{"compound": "beta-Sn₃N₄", "system": "(0001) slab, slab thickness = 6.9 Å", "method": "PET-OMAD-S (machine-learned potential)", "surface energy [J m⁻²]": 1.32}
{"compound": "rhombohedral Ni₃S₂", "system": "(0001) slab, slab thickness = 9.3 Å", "method": "r2SCAN meta-GGA", "near-Fermi-level density of states (DOS, window half-width ≈ 0.2 eV) [states/eV per atom]": 0.790}